{"formula": "Si2H6 adsorbed on Ge(100)-(2×1), with one H on each dimer atom", "case": "coverage 0.78 per nm², intact", "xc": "RPBE-D3//r2SCAN+rVV10", "remark": "not checked against measurements", "adsorption energy (negative if bound) [eV]": -0.31}
{"formula": "Cl⁻ production by DEA to gas-phase SiClBrI with SiBrI as the neutral fragment", "xc": "B2GP-PLYP-D3(BJ)//ωB97X-D3(BJ)", "remark": "not checked against measurements", "thermochemical threshold energy at 0 K [eV]": -0.60}
{"formula": "amorphous InGaZnO4", "case": "O atom (bonded to 2 In and 2 Ga; 3.41 Å from the defect) at an O vacancy (charge 0; the missing O was bonded to 3 In and 1 Zn; nearest metals In at 1.5 Å, In at 2.0 Å, In at 2.4 Å, Zn at 2.5 Å and Zn at 3.1 Å)", "xc": "DFT (r2SCAN)", "remark": "not checked against measurements; a learned potential made the glass; with the core hole its sign may differ", "initial-state O 1s binding-energy shift (relative to its element's mean in the defect-free film) [eV]": 0.28, "initial-state O 1s binding-energy shift (relative to the same atom without the defect) [eV]": 0.16}
{"formula": "the gas-phase dissociative electron attachment e⁻ + GeI4 → GeI3⁻ + I", "xc": "PBE0-D3(BJ)//ωB97X-D3(BJ)", "remark": "not checked against measurements", "thermochemical threshold energy at 0 K [eV]": -1.39}
{"formula": "cleavage of the Ge–H bond in the Ge(SiH3)F2–H cluster model of SiGe by OH⁻ in aqueous solution", "case": "associative attack at 1 molar etchant, with 3 more water molecules included explicitly", "xc": "LC-ωPBE-D3(BJ)/SMD//B3LYP-D4", "remark": "this method missed its lab check; rough, as its top isn't a saddle; ωB97M-V's barriers for Ge and SiGe are far above those from measured etch rates", "Gibbs energy barrier at 25 °C (largest rise from the reactants or any minimum reached first) [kJ/mol]": 135.3, "log10 of the Eyring rate per bond in s⁻¹ (25 °C, 1 mol/L of etchant)": -10.9}
{"formula": "gas-phase dissociative ionization e⁻ + n-C3F7 → C2F5 + CF2⁺ + 2 e⁻", "case": "parent molecule: heptafluoropropyl radical", "xc": "ωB97M-V//ωB97X-D3(BJ)", "remark": "not checked against measurements", "thermochemical threshold energy at 0 K [eV]": 13.61}
{"formula": "monoclinic HfO2", "sg": "P21/c", "case": "Cr on Hf's site, net spin 2 μB at charge 0 and 3 μB at charge -1", "xc": "DFT (r2SCAN)", "remark": "the host also self-traps holes; such energies were too low in their lab check", "vertical emission energy if radiative (hole capture at charge -1) [eV]": 0.25, "vertical photoionization energy (hole release from charge 0) [eV]": 2.23}
{"formula": "an interstitial O2 molecule in amorphous In-Ga-Zn oxide (In:Ga:Zn = 2:1:1)", "case": "at a site beside a void where it rests at charge 0 as a triplet O2 molecule, with O bonded to no metal, and O bonded to Zn at 2.49 Å", "xc": "HSE06 (relaxed in HSE06)", "remark": "a learned potential made the glass; not checked against measurements, and a related check on crystals missed; one site in one model", "effective correlation energy U [eV]": 0.40}
{"formula": "gas-phase dissociation LaI2(OH)⁺ (rearranged) → LaI2⁺ + OH", "xc": "ωB97M-V//ωB97X-D3(BJ)", "remark": "not checked against measurements", "dissociation energy at 0 K [eV]": 3.26}
{"formula": "H-doped perovskite SrTiO3 (2 interstitial H, 1 Sr-site vacancy in 8 formula units)", "case": "lowest-energy ordering sampled, stress-free Pm structure, pseudocubic axes labeled so that a ≤ b ≤ c", "xc": "DFT-PBEsol", "remark": "not checked against measurements; omits the quantum motion that keeps real SrTiO3 non-polar; includes local shifts around the defects", "mean polar displacement of Ti along a [Å]": 0.062, "mean polar displacement of Ti along b [Å]": 0.000, "mean polar displacement of Ti along c [Å]": 0.133}
{"formula": "SiMe3F adsorbed on bare C54-TiSi2(001)", "case": "coverage 0.64 per nm², intact", "xc": "r2SCAN+rVV10", "remark": "the thin slab distorts; the surface is metastable, as it has a lower form; at best metastable, as a reacted form is lower in r2SCAN+rVV10", "net Bader charge on the adsorbate [e]": -0.04, "work function change on adsorption [eV]": -0.69}
{"formula": "InGaZnO4 (R3m) with W on 25% of the In sites (3.1×10²¹ cm⁻³)", "case": "crystal with Ga and Zn in separate layers, periodic array of neutral dopants, at the undoped r2SCAN lattice, no spin-orbit coupling", "xc": "HSE06 on r2SCAN geometries", "remark": "not checked against measurements; dopant states pin the Fermi level, so the carrier count is an estimate", "Fermi level above the conduction band edge [eV]": 0.198}
{"formula": "single gas-phase pair of neutral P and Rh atoms", "case": "most stable electronic state found within the spin-unrestricted approach", "xc": "scalar-relativistic PBE0", "remark": "unlike r2SCAN's", "net number of unpaired spins (0.7 Å apart)": 0.00}
{"formula": "wurtzite GaN", "case": "Sb dopant on a Ga site, lowest-energy structure taken separately for each charge", "xc": "hybrid DFT (HSE06)", "remark": "not checked against measurements", "transition level above valence band (+2/+1) [eV]": 2.53, "pressure coefficient of the transition level's height above the valence band (+2/+1) [meV/GPa]": 17, "pressure coefficient of the transition level's depth below the conduction band (+2/+1) [meV/GPa]": 22}
{"formula": "C", "sg": "Fd-3m", "case": "interstitial Si, neutral, 2 unpaired electrons", "xc": "hybrid DFT (HSE06)", "remark": "from a small supercell, whose images affect the defect strongly", "distance from Si to C (the nearest C) [Å]": 1.67, "stretching force constant between Si and C (the nearest C) [eV/Å²]": 29.0, "distance from Si to C (the 2nd to 3rd nearest C) [Å]": 1.71, "stretching force constant between Si and C (the 2nd to 3rd nearest C) [eV/Å²]": 30.8, "distance from Si to C (the 4th nearest C) [Å]": 1.71, "stretching force constant between Si and C (the 4th nearest C) [eV/Å²]": 28.9}
{"formula": "Ru(CH3)F4* dissociation into RuF4* and CH3* on Ru(0001)", "xc": "rev-vdW-DF2", "remark": "this method missed its lab check; further bonds break past the saddle", "activation barrier from the adsorbed reactant [eV]": 0.23}